## NiAu5In4 (C2/m)
r2SCAN+rVV10 results
formation energy: -0.18 eV per atom

## cubic MgCo6GaC2 (Fm-3m)
BEEF-vdW results
remark: doubtful: it includes the strain energy of another functional's geometry
formation energy: -0.05 eV per atom

## SrAuBi (P-6m2)
RPA@r2SCAN results
formation energy: -0.73 eV per atom

## cubic Ba2NbIrO6 (Fm-3m)
BLYP results
formation energy: -2.57 eV per atom

## trigonal Ga3Cu3SeS5 (P31m)
HSE06 results
formation energy: -0.50 eV per atom

## cubic Ti3Sn (Pm-3m)
SCAN results
formation energy: -0.34 eV per atom

## monoclinic TiPtRu2 (P2_1/m)
PET-OMat-S (machine-learned potential) results
formation energy: -0.46 eV per atom

## tetragonal Ta2NiSi2 (P4/mbm)
PET-OMat-S (machine-learned potential) results
formation energy: -0.45 eV per atom